At the r²SCAN level, Ag2Al2STe3 (C2) shows a unit-cell parameter a of 12.99 angstrom, a lattice parameter b of 6.283 angstrom and a lattice parameter c of 6.157 angstrom.